Calculated properties

HSE06 on r²SCAN geometries gives the recoil ejection of HfCl from the surface of rearranged form of bare monoclinic HfO2(001), then modified (added HCl: 2.8 per nm²) (kick along the outward normal to the group HfCl as a whole, which has 5 Hf-O bonds to the surface and whose Hf lies 2.05 Å below the highest atom, 1.06 nm² cell at 0 K) (remark: not checked against measurements) an unrelaxed removal energy of neutral HfCl (all atoms fixed) of 19.63 eV. HSE06 gives interstitial H near the interface of SiO2 on the polar faces of Al0.25Ga0.75N (1.0 Å into the amorphous SiO2 from interface 1, the metal face, (0001), of Al0.25Ga0.75N against SiO2, bonded to 1 O at charge +1, bonded to 1 Ga at charge -1) (remark: one site in one model) a spin-only total magnetic moment of the supercell, charge state +1 of 0.00 μ_B, a shortest bond length of the H atom, to O, charge state +1 of 0.978 Å and an IAO partial charge on H (charge state +1) of 0.41 e. r²SCAN+rVV10 predicts that perovskite SrTiO3 with 1 Sr replaced by Pb in a supercell of 8 formula units (stress-free, space group R3) (remark: not checked against measurements) has an O-projected weight of the valence band edge of 0.97, a fractional contribution of titanium to the conduction band edge of 0.92 and a fractional contribution of oxygen to the conduction band edge of 0.05. HSE06 gives polar orthorhombic (Pca21) ZrO2 with Eu on 12.5% of the cation sites and compensating vacancies on 3.12% of the O sites (stress-free, one quasi-random Zr28Eu4O62 cell) (remark: not checked against measurements; a more distorted form of the stress-free polar phase is lower; 4f levels left out) a theoretical band gap (counting any defect levels) of 5.12 eV. RPBE//r²SCAN+rVV10 gives the etch step (*O)3SiF + CHF3(g) → (*O)2SiF2 + *OCHF2 (CHF3 breaking the Si-O back bond) on a-SiO2 with 4.1 F atoms/nm² (Si site with initial bond lengths Si-F 1.56 Å and Si-O 1.61, 1.62, 1.64 Å, breaking the 1.64 Å bond, 1.45 nm² cell) (remark: r2SCAN+rVV10 missed its lab check on barriers; a lower path may exist; one patch of a glass that a learned potential made; one site of one small amorphous model; the surface is metastable, as it has a lower form) an Ea (from the adsorbed state) of 3.10 eV, an energy of the transition state with respect to the infinitely separated reactants of 3.24 eV, an energy barrier for the reverse reaction of 4.15 eV and a largest energy rise from any state to a later one on the reaction profile (overall barrier) of 3.24 eV. detailed balance with unit sticking on rev-vdW-DF2 predicts that Ru(EtCp)2 adsorbed on Al/Ru-terminated RuAl(110) (remark: this method missed its lab check on binding energies) has a lg(k_des/s⁻¹) at T = 200 °C of 4.1, a lg(k_des/s⁻¹) at T = 300 °C of 6.5 and a lg(k_des/s⁻¹) at T = 400 °C of 8.2. r²SCAN+rVV10 gives HF-adsorbed rutile GeO2(110) (surface density 3.7 HF nm⁻², no preadsorbed species) (in-plane supercell area: 1.07 nm2) (remark: sensitive to the slab's thickness) a mean Bader charge of added F bonded to 1 Ge of -0.74 e and a mean F-Ge bond length for added fluorine bonded to 1 Ge of 1.778 Å. RPBE on r²SCAN+rVV10 geometries predicts that a shorted capacitor of polar (Pca21) ZrO2 (001) between Ti-ended TiN(111) electrodes (8 cation planes thick, rock-salt TiN strained to fit the film, abrupt single-domain model, polarization counted from cubic fluorite, with 1 O removed for each outermost cation at its top interface) (remark: not checked against measurements; a band edge is near the Fermi level in r2SCAN+rVV10, so carriers may spill into the film; electrons in the film probably pin an interface's barrier; such voltages were far off in lab checks, mostly with the wrong sign) has a built-in potential difference at zero D field (electron SBH, top minus bottom) of 0.07 V. HSE06 on r²SCAN geometries predicts that an O atom (bonded to 3 In; 2.66 Å from the defect) at interstitial H (charge -1; as H on metal; nearest metals In at 1.9 Å, In at 2.2 Å, Ga at 2.8 Å, Zn at 2.9 Å and In at 2.9 Å) in a-In–Ga–Zn–O with cation ratio In:Ga:Zn = 3:1:1 (remark: such values missed their lab check; a learned potential made the glass; usually not the lowest form at this charge) has an oxygen-17 quadrupolar coupling C_Q of 4.97 MHz. DD-PBE0 on HSE06 geometries gives Mg on the Al site next to Hf on the Al site in aluminium nitride (AlN) (charge -1, spin 1/2, about Cs symmetry, nucleus: Hf with 5 N at 2.04 to 2.92 Å, part of the defect and with the most spin) a Voronoi spin population of the atom of 0.312 electrons. r²SCAN+rVV10 gives the removal of one surface atom as GeBr2(g) on Ge(100) 2×1 with both atoms of every dimer bearing one H, and Br in place of 3.1 H per nm² (in-plane supercell area: 1.28 nm2) (remark: not checked against measurements; an upper bound) a removal energy at the easiest site found, with any ligands taken from the surface of 4.21 eV. BEEF-vdW on rev-vdW-DF2 geometries predicts that an ordered monolayer of the thiol C10H5F17S (R-SH → RS* + ½ H2, R = 1H,1H,2H,2H-perfluorodecyl) on pristine (111) facet of Pd (3.81 molecules/nm², 1 per cell) (remark: this kind of calculation missed its lab check; r2SCAN+rVV10's magnetism here may be an artefact; such changes were mostly too negative) has a work-function modification Δϕ due to the coating of 0.33 eV. HISS gives an In vacancy next to Zn on the In site in cubic diindium trioxide (6-fold O-coordinated In site (mean distance 2.18 Å) and 6-fold O-coordinated In site (mean distance 2.19 Å), total magnetic moment 0 μB for q = -2 and 1 μB for q = -3, metastable configuration for q = -2) (remark: one charge is never the lowest (negative U); a lower electronic state was found; the pair isn't bound at some charges; one vibration describes it poorly; from an extrapolated curve; such barriers missed their lab check, and real ones can be far lower) a Marcus electron-capture barrier, q = -2 of 0.72 eV. r²SCAN on r²SCAN+rVV10 geometries predicts that the reaction Ga-O + HCl → Ga-Cl + H-O of one molecule with one Ga-O bond in amorphous InGaZnO4 (mean over 3 typical bonds) (remark: the same calculation in r2SCAN+rVV10 missed its lab check on reaction energies; a learned potential made the glass; the search is unsure in glasses with a metal; many such bonds gave no path; at some sites the attacked bond doesn't fully break; at some sites it includes a lasting rearrangement of the glass) has a ΔE_rxn (vs. free molecule + empty glass, negative = favourable) of 1.55 eV. r²SCAN+rVV10//rev-vdW-DF2 predicts that the reaction Hf(CH3O)(MeCp)2(CH2)* → Hf(CH3O)(MeCp)2* + CH2* on Hf/N-terminated HfN(100) (remark: the same calculation in rev-vdW-DF2 missed its lab check; only an estimate, as no saddle converged) has an activation energy from the adsorbed reactant of 1.37 eV. r2SCAN predicts that an O atom (bonded to 2 In and 2 Zn; 3.37 Å from the defect) at interstitial H (charge +1; as a hydroxyl; nearest metals Zn at 2.4 Å, Zn at 2.5 Å, Zn at 2.6 Å, Zn at 2.7 Å and In at 2.7 Å) in amorphous In-Zn oxide (In:Zn = 1:2) (remark: such values missed their lab check; a learned potential made the glass; the sign means little, as η is near 1) has an oxygen-17 quadrupolar coupling C_Q of -1.73 MHz and a ηQ of 0.96.